Computed values

At the r2SCAN level, a (001) slab of MgMn₅O₆ (magnesium manganese oxide) (space group P2₁, monoclinic) (remark: on (001), next to Mn) shows a barrier to splitting gaseous CH4 in r2SCAN of 1.55 eV, a barrier to splitting adsorbed CH4 in r2SCAN of 1.73 eV, a transition-state energy for splitting CH4 in r2SCAN of 1.55 eV and an energy of CH4's fragments side by side in r2SCAN of 1.20 eV. According to r2SCAN, the (111) fluorite-type PtGa₂ surface has a work function of 4.3 eV. At the r2SCAN level, interstitial H in Be2SnSiP4 (space group I-4) shows a volume that one added H atom takes up of 7.6 Å³ and a change of the cell's net moment with one H atom added of 0.00 μB. According to r²SCAN+rVV10, IrGe₄As₃ (space group P1, triclinic) has a bulk modulus of 107 GPa. According to the study of a defect (r²SCAN, against HSE06's band edges, with one trapped carrier's self-interaction removed), a Li interstitial defect in lutetium orthoaluminate (LuAlO₃) (space group Pnma, orthorhombic) has a defect's formation energy in mid-gap, under the growth that favours it of 2.22 eV and a mid-gap cost of interstitial Li from its element of 1.55 eV. At the DD-r²SCANH with spin-orbit coupling level, lanthanum lutetium oxide (LaLuO₃) (space group Pnma, orthorhombic) shows an excess of the least direct gap over the band gap by DD-r2SCANH of 0.09 eV. According to r2SCAN, a (113) slab of V-Fe-Ru-Al compound VFeRuAl (space group P4/nmm, tetragonal) (no spin) has a work function of 4.4 eV. At the r2SCAN level, KSbO3-type Bi₃Mn₃O₁₁ shows a bulk modulus of 171 GPa.